Calculated properties

According to ωB97M-V//ωB97X-D3(BJ), dissociative electron capture by gaseous AlH₂(OH) to give AlH(OH)⁻ and atomic hydrogen (remark: not checked against measurements) has a thermochemical threshold energy at 0 K of 2.51 eV.

According to r2SCAN+rVV10//rev-vdW-DF2, the Ti(NH₂)Cl₂ adsorbate on the N/Ti-terminated TiN(100) facet (remark: the same calculation in rev-vdW-DF2 missed its lab check) has a formation energy (against Ti(s), HCl(g), NH3(g) and H2(g)) of -5.69 eV.

According to ωB97M-V without VV10//ωB97X-D3(BJ), gaseous NiO2 (name: nickel dioxide) (remark: a ground state's spin is unsure) has a dipole moment of 0.00 D.

At the transition-state theory with Eckart tunneling on PW6B95-D3(BJ)//ωB97X-D3(BJ) level, the exchange reaction Ni(CH₂CHCH₂)₂(g) + Si₂H₆(g) → NiH(CH₂CHCH₂)(g) + CH₂CHCH₂SiH₂SiH₃(g) (remark: not checked against measurements) shows a log10 of the rate constant in cm³ molecule⁻¹ s⁻¹ (100 °C, high-pressure limit) of -27.0, a log10 of the rate constant in cm³ molecule⁻¹ s⁻¹ (200 °C, high-pressure limit) of -22.9, a log10 of the rate constant in cm³ molecule⁻¹ s⁻¹ (300 °C, high-pressure limit) of -21.0 and a log10 of the rate constant in cm³ molecule⁻¹ s⁻¹ (400 °C, high-pressure limit) of -20.0.

At the RPBE//rev-vdW-DF2 level, SiCl₂N(CH₃)₂ adsorbed on the (110) facet of Mo₃Si with Si as the terminating layer (remark: the same calculation in rev-vdW-DF2 missed its lab check) shows a formation energy (against CH4(g), NH3(g), SiH4(g), HCl(g) and H2(g)) of 0.13 eV.

At the LC-ωPBE-D3(BJ)/SMD//B3LYP-D4 level, the aqueous cleavage of the Si-N bond of Si(OSiH3)2(NH2)-NHSiH3 (a cluster model of silicon oxynitride) by acid hydrolysis with H3O⁺ (3 further explicit waters, etchant at 1 mol/L, associative path) (remark: this method missed its lab check; the change with temperature is unreliable; ωB97M-V's Si-N barriers are far below those from measured etch rates) shows a log10 of the Eyring rate per bond in s⁻¹ (80 °C, 1 mol/L of etchant) of 7.3 and a log10 of the Eyring rate per bond in s⁻¹ (160 °C, 1 mol/L of etchant) of 6.4.

At the RPBE level, W(110) with 1/4 ML of substitutional Ni in the topmost layer (remark: the added element's arrangement is assumed) shows a work function of 4.5 eV.

According to rev-vdW-DF2, SiH₂* → SiH* + H* on Ni/Si-terminated NiSi(111) (remark: not checked against measurements) has a reaction energy (each species adsorbed separately) of -0.92 eV.

According to r2SCAN+rVV10, SF₆ adsorbed on a freestanding MoS₂ monolayer with one S vacancy per 16 top-layer S sites (molecularly adsorbed at 0.72 per nm²) has a net Bader charge on the adsorbate of -0.04 e and a vacuum level shift on adsorption of -0.05 eV.

At the B3LYP-D4/C-PCM level, the fifth transition state in the aqueous cleavage of the Si-O bond of SiF3-OSiH3 (a cluster model of SiO2) by water (helped by NH3) (3 further explicit waters, etchant at 1 mol/L, associative path; at this point: Si-O breaks) shows a Si-O distance (bond to the leaving group) of 2.516 Å and a magnitude of the imaginary frequency of 51 cm-1.

At the DD-PBE0 level, H_i in a-Ga-Zn-O (Ga:Zn = 1:5) (EF − E_CBM = 0, Δμ = 0 with respect to ½H₂) (remark: a learned potential made the glass; not checked against measurements; some of its traps are shallow in r2SCAN, and may ionise in a larger cell) shows a standard deviation over sites of the formation energy (charge -1) of 0.29 eV.

According to optB88-vdW//rev-vdW-DF2, the reaction CH3CH2O* → CH3CHO* + H* on Cu(111) (remark: not checked against measurements) has a reaction energy (each species adsorbed separately) of 0.74 eV.